{"compound": "chalcopyrite copper aluminum disulfide", "system": "+1.5% biaxial strain in the (110) plane", "method": "PET-OMAD-S (machine-learned potential)", "strain energy [meV atom⁻¹]": 3.815, "average of the two in-plane principal stresses (tension taken as positive) [GPa]": 2.218}